Computed values

ordered GaAs₀.₅Sb₀.₅(112̄0) surface [P3m1], t_film = 6.3 Å
functional: r2SCAN
mean distance to the nearest neighbour: 2.486 Å
distance between the film's outermost nuclei: 4.832 Å
shortest distance between two atoms: 2.409 Å